Computed values

amorphous InZnO_x (In/Zn = 5/1), O atom (neighbours In at 2.01 Å (which has 5 O), In at 2.02 Å (5 O), In at 2.11 Å (6 O)), defect-free, quenched sample 7, rearranged to a lower form, 1 eV broadening, energy scale calibrated to ZnO's measured peak / r²SCAN with a full core hole (remark: not checked against measurements; a learned potential made the glass) / X-ray absorption cross-section σ at O K-edge peak 1 of 4 0.84 Mb / O K-edge XAS peak cross-section (peak 2 of 4) 0.86 Mb / maximum cross-section of the 3rd of 4 peaks in the O K-edge absorption spectrum 0.67 Mb / O K-edge XAS peak cross-section (peak 4 of 4) 0.34 Mb
hydroxylated (-111) surface of monoclinic HfO2 with 2.3 terminal OH/nm² and 2.3 bridging OH/nm², band of the Hf-O stretch of O bonded to Hf and Si (mixed with the antisymmetric Hf-O stretch of O bonded to three Hf and Si; one mode per cell) at the reacting site after the step O-H* + Si2Cl6 → O-Si(SiCl3)Cl2* + HCl (SiCl3 = trichlorosilyl), 1.3 nm² cell / r²SCAN+rVV10 (remark: not checked against measurements; the product may have lower forms) / infrared intensity I_⊥ (per cell, field perpendicular to the surface plane) 19 km/mol
F⁻-induced Si–N bond scission in the SiCN model cluster SiF3-N(CH3)2 in water, 3 further explicit waters, etchant at 1 mol/L, associative path / B3LYP-D4/C-PCM (remark: this method missed its lab check; rough, as its top isn't a saddle; ωB97M-V's Si-N barriers are far below those from measured etch rates) / free-energy increase ΔG at 25 °C between the two states identified by ωB97M-V as setting the barrier 38.8 kJ mol⁻¹
AlN(10-10), with one F on each top Al and one H on each top N, B atom (in BCl2; bonded to 2 Cl, and to F of the surface) of reacted BCl3 (split into BCl2F (with F from the slab, with no bond to the surface) and Cl (on Al)), coverage 1.08 per nm² / r²SCAN ΔSCF on r²SCAN+rVV10 geometries (remark: its lab check passed, but had no case like this; other products may be lower) / E_B(B 1s) (adsorbate-free surface E_vac = 0, calibrated to one experimental line) 200.27 eV
substitutional gallium on an niobium site in a-NbN, mean over sites / DFT (r2SCAN) (remark: not checked against measurements; a learned potential made the glass; some hops end in hardly any well; some hops differ from the host atom's; only 2 sites gave a value; sites were chosen for an easy hop of the host's atom) / activation energy of the vacancy hop relative to that of Nb itself (difference in barriers minus vacancy binding) -1.17 eV
the reaction Ni(CH3N(CH3)CH2CHN(CH3)CH3)Cl2* → NiCl2* + CH3N(CH3)CH2CHN(CH3)CH3* on Ni-terminated δ-Ni2Si(100) (axes b < a < c) / harmonic transition-state theory on RPBE//rev-vdW-DF2 / lg(k_fwd/s⁻¹) at 200 °C 13.0 / lg(k_fwd/s⁻¹) at 300 °C 13.1 / lg(k_fwd/s⁻¹) at 400 °C 13.1 / common logarithm of the rate constant of the back reaction in s⁻¹ per site, at 300 °C and unit coverages 7.3
4H-carborundum [P63mc], vanadium at the silicon position complexed with interstitial hydrogen, 4H polytype, charge +1, spin 1/2, on the quasi-cubic site of Si, about C1 symmetry, nucleus: V with 1 H at 1.85 Å, 4 C at 1.89 to 2.19 Å and 3 Si at 2.55 to 2.62 Å, part of the defect and with the most spin / DD-PBE0 on HSE06 geometries / spin density integrated over the atom's Voronoi cell 0.899 electrons
amorphous In-Ga-Zn oxide (In:Ga:Zn = 3:1:1), In atom (bonded to 5 O; 2.82 Å from the defect) at an O vacancy with one H 3.4 Å away (charge -1; as H on metal; the missing O was bonded to 2 In, 1 Ga and 1 Zn; the metals nearest to the vacant site are In at 1.9 Å, In at 1.9 Å, In at 2.5 Å, Zn at 2.5 Å and Ga at 3.3 Å) / HSE06 on r²SCAN geometries (remark: such values missed their lab check, which had only other elements; a learned potential made the glass; metals trap two of the electrons, and in HSE06 such forms are almost never as stable as charge +1) / nuclear quadrupole interaction constant C_Q(¹¹⁵In) -188 MHz
amorphous In-Zn oxide (In:Zn = 1:3), O atom (bonded to 2 In and 2 Zn; 3.05 Å from the defect) at an O vacancy (charge +2; the missing O was bonded to 4 Zn; nearest metals Zn at 2.2 Å, Zn at 2.4 Å, Zn at 2.5 Å, Zn at 2.8 Å and Zn at 3.5 Å) / DFT (r2SCAN) (remark: not checked against measurements; a learned potential made the glass; without the cell's charged background, about 0.2 eV higher per unit of positive charge; with the core hole its sign may differ) / O 1s XPS binding energy shift (initial-state approximation) referenced to the mean of all O sites in the defect-free film 0.09 eV / O 1s binding energy shift in the initial-state approximation, relative to the same atom without the defect 0.30 eV
initially bare rutile TiO2(110), after replacing 5.2 O per nm² by 2 Br each, 1.15 nm² cell / r²SCAN+rVV10 (remark: a rebuilt layer, which a real surface needn't reach; sensitive to the slab's thickness) / final-state mean Bader charge of surface titanium bonded to 1 added Br 2.29 e / ⟨d(Ti–O)⟩ of the intact back bonds after modification for surface Ti bonded to 1 of the added Br atoms 1.931 Å
hydroxylated α-cristobalite SiO2(101) with 4.9 single silanols per nm², reaction O-VO(OiPr)2* + H2O + H2O → O-VO(OH)(OiPr)* + iPrOH + H2O (co-reactant's ligand exchange; following O-H* + VO(OiPr)3 → O-VO(OiPr)2* + iPrOH; the grafted V is bonded to one O of the surface), 1.63 nm² cell / transition-state theory on ωB97M-V//r²SCAN+rVV10 (remark: r2SCAN+rVV10 missed its lab check on barriers; a higher saddle may lie on the way; the products lie above the transition state) / log10 of the rate constant in s⁻¹ from the adsorbed state at 100 °C 0.0 / log10 of the rate constant in s⁻¹ from the adsorbed state at 200 °C 2.4 / log10 of the rate constant in s⁻¹ from the adsorbed state at 300 °C 3.9 / log10 of the rate constant in s⁻¹ from the adsorbed state at 400 °C 4.9
Σ9(221)[1-10] STGB in CsCl-type NiAl with Mn substituted for Al, 1.35 solute atoms per nm² / r²SCAN + Landauer transport (remark: this method missed its lab check on pure metals' clean boundaries; a lower structure may exist; what a magnetic solute adds depends strongly on the functional; may not be converged) / ΔRA relative to the clean boundary 0.030 fΩ m² / specific resistance 1.14 fΩ m² / average electron reflection coefficient 54.8 % / Landauer conductance per unit cross-sectional area 0.4797 ×10¹⁵ S/m²
Ga on As's site near the interface of Al2O3 on In0.5Ga0.5As(110), 5.1 Å into the In0.5Ga0.5As from interface 1, the upper (110) face of In0.5Ga0.5As against Al2O3, at a site bonded to 2 Ga + 2 In / hybrid DFT (HSE06) (remark: one site in one model; this method missed its lab check) / isotropic 69Ga hyperfine parameter at the most spin-polarized atom in charge state +1 -72.0 MHz
clean GaN(10-10), band of the antisymmetric deformation of CH3 bonded to Si (6 modes per cell) at the reacting site after the step SiMe3(NMe2) → SiMe3* + NMe2*, 1.0 nm² cell / DFT (PBEsol) (remark: not checked against measurements; the product may have lower forms) / infrared intensity I_⊥ (per cell, field perpendicular to the surface plane) 7.4 km/mol
the reactant complex of the gas-phase abstraction Cu(P(CH3)3)(acac) + CH3 → Cu(P(CH2)(CH3)2)(acac) + CH4, doublet; acac: acetylacetonate / r²SCAN-D4//ωB97X-D3(BJ) (remark: not checked against measurements) / H − H(separated reactants) at 298 K -65.7 kJ mol⁻¹
a single Ni adatom at a B step (with a triangular microfacet) of Ru(0001) / r²SCAN+rVV10 (remark: this method missed its lab check on barriers; the program warned about an electronic state; the slab's magnetism may be an artefact) / upper-terrace surface diffusion activation energy, hop mechanism 0.270 eV / energy barrier for hops parallel to the step, at its lower edge 0.496 eV / downhill hopping barrier across the step, from the upper edge 0.577 eV / saddle-point energy for hopping down the step relative to the terrace-diffusion saddle point 0.435 eV / exchange barrier for interlayer transport down the step, measured from the upper-edge site 0.814 eV / E_ES (exchange), descent saddle relative to terrace saddle 0.673 eV
β-Si3N4(0001) surface bearing 6.0 OH and 6.0 NH per nm², with 0.7 HF per nm² adsorbed, 1.50 nm² cell / HSE06//r²SCAN+rVV10 (remark: the starting surface has a lower form) / vacuum level shift relative to the unmodified surface, referenced to the electrostatic potential deep in the slab -0.66 eV
diamond cubic Si [Fd-3m], Au on Si's site next to Te on Si's site, charge +1, spin 1, about C3v symmetry, nucleus: Si with 4 Si at 2.32 to 2.36 Å, 3.69 Å from the atom with the most spin, mean of 3 alike / r²SCAN on HSE06 geometries (remark: the ground state is unsure; the isotropic part lacks core polarization) / ²⁹Si isotropic hyperfine coupling constant 1.99 MHz / axial spin-dipolar term b of the ²⁹Si A-tensor (A∥ = a_iso + 2b) -0.52 MHz
S at the fcc Au Σ5 (310)[001] symmetric tilt GB, one solute atom per 0.54 nm² / DFT (PBEsol) (remark: only its sign in r2SCAN was checked against measurements) / ΔW_sep per solute atom (Rice-Wang), solute at the most stable site of either fracture surface, negative for embrittlement -1.31 eV
Zn0.67Mg0.33O, layered hexagonal, buckling suppressed by constraint, Ce dopant on 2.08% and compensating V_cation on 2.08% of cation sites, stress-free, one quasi-random Zn30Mg16CeO48 cell / DFT (PBEsol) (remark: not checked against measurements) / a-axis length 3.461 Å / lattice constant c 4.382 Å
H loss from surface-bound AlH2(acac) on Mo(110), yielding AlH(acac)* and H*, acac: acetylacetonate / rev-vdW-DF2 (remark: this method puts whole depositions too far uphill) / reaction energy for separately adsorbed reactants and products -0.34 eV
amorphous Al2O3 with 7.2 OH per nm², O atom (bonded to C and Si) of intact adsorbed SiPh(OMe)3, coverage 0.45 per nm² / r²SCAN on r²SCAN+rVV10 geometries (remark: one small patch, and a learned potential made the glass; the surface is metastable, as it has a lower form) / net Bader charge of the oxygen atom in the ground state -1.38 e / Bader atomic charge q(O) in the core-hole final state, hole charge counted -0.77 e / screening electrons gained by the adsorbate with the core hole (Bader count, which overstates charge transfer) 0.07
adsorbate-free Al(111), loss peak (mostly the umbrella of CH3 bonded to Si) in the infrared difference spectrum (after less before, reacting groups only, field normal to the surface, 20 cm-1 line width) of the step SiMe3* → SiMe2* + Me* (earlier: SiMe3(NMe2) dissociates at its bond to NMe2), 1.1 nm² cell / r²SCAN+rVV10 (remark: such values missed their lab check in r2SCAN+rVV10; the product may have lower forms) / vibrational frequency in the harmonic approximation 1251 cm^-1
amorphous GaZnO_x (Ga/Zn = 5/1), Zn atom (bonded to 4 O; 3.38 Å from the defect) at an O vacancy (charge +2; the missing O was bonded to 2 Ga and 1 Zn; nearest metals Zn at 2.1 Å, Ga at 2.4 Å, Ga at 2.6 Å, Ga at 2.9 Å and Ga at 3.2 Å) / DFT (r2SCAN) (remark: not checked against measurements; a learned potential made the glass; without the cell's charged background, about 0.2 eV higher per unit of positive charge; with the core hole its sign may differ) / Zn 1s XPS binding energy shift (initial-state approximation) referenced to the mean of all Zn sites in the defect-free film 0.67 eV / Zn 1s binding energy shift in the initial-state approximation, relative to the same atom without the defect -0.02 eV